Computed values

In experiments on RbI (rocksalt, Fm-3m), the band gap is 6.1 eV. PBEsol+D3(BJ) gives RbI in P6$_{3}$/mmc, hexagonal a calculated VBM–CBM gap of 3.62 eV.
PBEsol+SOC gives SrLaAu$_{2}$P$_{2}$ in P$\bar{3}$m1, trigonal a calculated VBM–CBM gap of 0.00 eV.
revPBE0 predicts that Cu$_{3}$TaS$_{3}$Se in R3m, rhombohedral has a calculated VBM–CBM gap of 3.51 eV.
LDA predicts that TaAu in P4/nmm, tetragonal ((4,4) superlattice) has a calculated VBM–CBM gap of 0.00 eV.